γ-VH2 (space group Fm-3m), neutral O interstitial, 24-atom cell by TPSS => electronic DOS in a window of about ±0.4 eV centered on the Fermi energy 0.498 states/eV per atom, degree of spin polarisation around EF 3.56 %, net spin magnetic moment per cell 3.684 Bohr magnetons, largest single-site spin moment (m_max) 0.791 Bohr magnetons
La-Rh-Co-Au compound La6Rh2CoAu (space group R3, no. 146), Pt_Rh center (next to 1 Au and 6 La), 1 in every 8 substituted by vdW-DF-C09 => electronic DOS in a window of about ±0.4 eV centered on the Fermi energy 0.881 states/eV per atom
NaPoSe2 (space group I41/amd, no. 141), V_Na× center, simulation box of 32 atoms by HSE06 => electronic DOS in a window of about ±0.4 eV centered on the Fermi energy 0.163 states/eV per atom
Ca2ZrPt3Ge4 (space group P-4m2), neutral Pt vacancy (5-fold site), 30-atom cell by optB88-vdW => electronic DOS in a window of about ±0.4 eV centered on the Fermi energy 0.460 states/eV per atom
Sc4Te4Se (space group C2/m, no. 12), Br_Te center (5-fold site), 1 in every 12 substituted by LDA => electronic DOS in a window of about ±0.4 eV centered on the Fermi energy 0.499 states/eV per atom
Ta-Sn compound TaSn2 (space group P3212, no. 153), Pb_Sn center, 1 in every 18 substituted by HSE06 => electronic DOS in a window of about ±0.4 eV centered on the Fermi energy 0.350 states/eV per atom
ZrTa2NbN4 (zirconium tantalum niobium nitride) (space group P-6m2, no. 187) by r²SCAN+D3(BJ)-ATM => electronic DOS in a window of about ±0.4 eV centered on the Fermi energy 0.241 states/eV per atom
ScCu2O4 (scandium copper oxide) (space group I41/a, no. 88) by r²SCAN => electronic DOS in a window of about ±0.4 eV centered on the Fermi energy 0.254 states/eV per atom, degree of spin polarisation around EF 89.51 %, largest single-site spin moment (m_max) 0.340 Bohr magnetons
Zr3HfTi2Ge2P (space group Amm2) by mBEEF => electronic DOS in a window of about ±0.4 eV centered on the Fermi energy 0.441 states/eV per atom, ΔE_mix vs. P-62m Zr3Ti3Ge2P and P-62m Zr3Hf3Ge2P 7.202 meV per atom
ordered SnS1.25Te0.75 (space group Pm, no. 6), S_Te× center (site 2 of 3), simulation box of 24 atoms by LDA => electronic DOS in a window of about ±0.4 eV centered on the Fermi energy 0.165 states/eV per atom
ordered RuCl2.5I0.5 (space group Amm2, no. 38), V_Cl× center (site 2 of 3), simulation box of 32 atoms by r²SCAN+D3(BJ) => electronic DOS in a window of about ±0.4 eV centered on the Fermi energy 0.691 states/eV per atom
Ca-Ti-In-Ga compound CaTi2InGa3 (space group Fmm2, no. 42) by SCAN+rVV10 => electronic DOS in a window of about ±0.4 eV centered on the Fermi energy 0.734 states/eV per atom, ΔE_mix vs. I4/mmm CaTi2Ga4 and I4/mmm CaTi2In4 22.54 meV per atom
Hf-Ni-Ga compound HfNiGa (space group P-62m, no. 189), Zn_Ga center, 1 in every 9 substituted by optB88-vdW => electronic DOS in a window of about ±0.4 eV centered on the Fermi energy 0.445 states/eV per atom
YZr2N3 (yttrium zirconium nitride) (space group P-3m1, no. 164) by N12 => electronic DOS in a window of about ±0.4 eV centered on the Fermi energy 0.284 states/eV per atom
Zr2Mo2C3 (space group R3m), neutral Zr interstitial, 28-atom cell by r²SCAN+D3(BJ)-ATM => electronic DOS in a window of about ±0.4 eV centered on the Fermi energy 0.388 states/eV per atom
Zr-Nb-Co compound ZrNbCo4 (space group F-43m, no. 216) by PBEsol => electronic DOS in a window of about ±0.4 eV centered on the Fermi energy 1.366 states/eV per atom, degree of spin polarisation around EF -3.08 %
Ta2NbAg6 (space group R-3m) by r²SCAN+D3(BJ)+SOC => electronic DOS in a window of about ±0.4 eV centered on the Fermi energy 0.343 states/eV per atom, ΔE_mix vs. P6/mmm NbAg2 and P6/mmm TaAg2 -0.832 meV per atom
Ni31Si12 (space group P321) by AM05 => electronic DOS in a window of about ±0.4 eV centered on the Fermi energy 0.688 states/eV per atom
MnFe6Ga (space group P-6m2), neutral Fe vacancy (site 2 of 2), 24-atom cell by HSE06 => electronic DOS in a window of about ±0.4 eV centered on the Fermi energy 0.392 states/eV per atom, degree of spin polarisation around EF -36.30 %, net spin magnetic moment per cell 61.49 Bohr magnetons, largest single-site spin moment (m_max) 4.092 Bohr magnetons
Ti-Cu-Al compound Ti2CuAl3 (space group P3m1, no. 156), Pb_Al center (site 2 of 3), with 8.33% lead by r²SCAN => electronic DOS in a window of about ±0.4 eV centered on the Fermi energy 0.706 states/eV per atom
Pd3AuSn2Sb6 (space group R-3), Ag substituting for Pd, 1 in 6 by r²SCAN+rVV10+SOC => electronic DOS in a window of about ±0.4 eV centered on the Fermi energy 0.421 states/eV per atom
Yb3PbO (ytterbium lead oxide) (space group Pm-3m, no. 221), Sc_Yb center, with 16.7% scandium by HSEsol+SOC => electronic DOS in a window of about ±0.4 eV centered on the Fermi energy 0.346 states/eV per atom
Ti2Pt9Ge (titanium platinum germanide) (space group P4/mmm, no. 123) by HSE06 (remark: doubtful: the average over energy may be far from the value at the Fermi level itself, and can even change the other way) => electronic DOS in a window of about ±0.4 eV centered on the Fermi energy 0.265 states/eV per atom
In2SnGeTe4 (space group P2/m, no. 10), Bi_Te center (next to 2 Ge, 3 In and 1 Sn), with 6.25% bismuth by rev-vdW-DF2 => electronic DOS in a window of about ±0.4 eV centered on the Fermi energy 0.443 states/eV per atom